Simulation summary

Li3Mn4Fe2Al3 (P-3m1)
functional: r2SCAN meta-GGA
crystal density: 4.35 g/cm^3
decomposition energy (negative if stable): 142 meV per atom
cohesive energy (E_coh): 3.17 eV per atom
DOS(E_F): 0.47 per eV per atom

TlAuS2 (C2/m)
functional: r2SCAN meta-GGA
crystal density: 6.97 g/cm^3
decomposition energy (negative if stable): 50 meV per atom
cohesive energy (E_coh): 3.07 eV per atom
DOS(E_F): 0.08 per eV per atom

K2CaNiF6 (Fm-3m)
functional: r2SCAN meta-GGA
crystal density: 3.26 g/cm^3
decomposition energy (negative if stable): 23 meV per atom
cohesive energy (E_coh): 4.54 eV per atom

monoclinic Cs4PtCN2 (C2/m), treated as non-magnetic
functional: r2SCAN meta-GGA
crystal density: 4.62 g/cm^3
cohesive energy (E_coh): 3.59 eV per atom

tetragonal NdGa2Al2 (I4/mmm)
functional: r2SCAN meta-GGA
crystal density: 5.72 g/cm^3
decomposition energy (negative if stable): 3 meV per atom
DOS(E_F): 0.41 per eV per atom

tetragonal KAgReCl6 (P42/mmc)
functional: r2SCAN meta-GGA
crystal density: 3.54 g/cm^3
decomposition energy (negative if stable): 48 meV per atom
cohesive energy (E_coh): 3.25 eV per atom

KNiAlF6 (Imma)
functional: r2SCAN+rVV10
crystal density: 3.32 g/cm^3
decomposition energy (negative if stable): 20 meV per atom
cohesive energy (E_coh): 4.86 eV per atom

monoclinic Na2Fe(SO4)2 (C2)
functional: r2SCAN meta-GGA
crystal density: 3.04 g/cm^3
decomposition energy (negative if stable): 66 meV per atom
cohesive energy (E_coh): 4.42 eV per atom

orthorhombic Zr8Ti (Pmma)
functional: r2SCAN meta-GGA
crystal density: 6.38 g/cm^3
decomposition energy (negative if stable): 15 meV per atom
cohesive energy (E_coh): 5.56 eV per atom
DOS(E_F): 0.84 per eV per atom

tetragonal NiBe2 (I4/mmm)
functional: GGA-PBE
crystal density: 4.92 g/cm^3
cohesive energy (E_coh): 4.39 eV per atom
DOS(E_F): 0.45 per eV per atom

cubic LaPtB (P213)
functional: r2SCAN meta-GGA
crystal density: 10.38 g/cm^3
decomposition energy (negative if stable): 185 meV per atom
cohesive energy (E_coh): 6.09 eV per atom
DOS(E_F): 0.40 per eV per atom

hexagonal DyPt2Al (P63/mmc)
functional: r2SCAN meta-GGA
crystal density: 13.01 g/cm^3
decomposition energy (negative if stable): 18 meV per atom
DOS(E_F): 0.46 per eV per atom

orthorhombic MnFe2As (Cmcm)
functional: r2SCAN meta-GGA
crystal density: 7.09 g/cm^3
cohesive energy (E_coh): 3.99 eV per atom
DOS(E_F): 0.602 per eV per atom

vulcanite CuTe (Pmmn)
functional: r2SCAN meta-GGA
crystal density: 6.57 g/cm^3
cohesive energy (E_coh): 3.16 eV per atom
DOS(E_F): 0.35 per eV per atom
experimental value: density = 7.1 g/cm³ (vulcanite, calculated from X-ray cell), cohesive energy = 578 kJ/mol (heats of formation)

rhombohedral Be3Ti5Ta2N9 (R3m)
functional: r2SCAN meta-GGA
crystal density: 7.29 g/cm^3
decomposition energy (negative if stable): 40 meV per atom
cohesive energy (E_coh): 6.53 eV per atom
DOS(E_F): 0.30 per eV per atom

alpha-FeMoO4
functional: r2SCAN+U
crystal density: 4.62 g/cm^3
decomposition energy (negative if stable): 23 meV per atom
experimental value: density = 4.368 g/cm³ (β (MnMoO4 type, monoclinic), X-ray density)

Ca3Ni13B2 (P6/mmm)
functional: GGA-PBE
crystal density: 6.40 g/cm^3
decomposition energy (negative if stable): 4 meV per atom
cohesive energy (E_coh): 4.69 eV per atom
DOS(E_F): 0.74 per eV per atom

hexagonal Ra2MnReO6 (P-6m2)
functional: r2SCAN meta-GGA
crystal density: 9.45 g/cm^3
decomposition energy (negative if stable): 61 meV per atom
cohesive energy (E_coh): 5.44 eV per atom

orthorhombic Pb2FeO2(PO4) (Cmcm)
functional: r2SCAN+U
crystal density: 6.72 g/cm^3
decomposition energy (negative if stable): 160 meV per atom

monoclinic SnMoO4 (P2/c), treated as non-magnetic
functional: r2SCAN meta-GGA
crystal density: 4.97 g/cm^3
cohesive energy (E_coh): 5.22 eV per atom

orthorhombic SnTaS3 (Pnma)
functional: r2SCAN+rVV10
crystal density: 6.09 g/cm^3
cohesive energy (E_coh): 5.08 eV per atom
DOS(E_F): 0.375 per eV per atom

tetragonal CrO2 (I4/m)
functional: r2SCAN+U
crystal density: 3.98 g/cm^3
DOS(E_F): 0.287 per eV per atom
experimental value: CrO2 (P42/mnm): density = 4.9 g/cm³

tetragonal Cr2SbO6 (P42/mnm)
functional: r2SCAN+U
crystal density: 5.75 g/cm^3
DOS(E_F): 0.25 per eV per atom

orthorhombic PbZrS3 (Pnma)
functional: GGA-PBE
crystal density: 5.20 g/cm^3
decomposition energy (negative if stable): 2 meV per atom
cohesive energy (E_coh): 4.82 eV per atom